DFT results

Crystal, Space group, Method, Remark, ΔE_mix vs. P-62m BaBr2 and P-62m BaCl2 [meV/atom]
Ba3Br2Cl4, "Amm2, No. 38", DFT (LDA), doubtful: it includes the strain energy of another functional's geometry, 40.28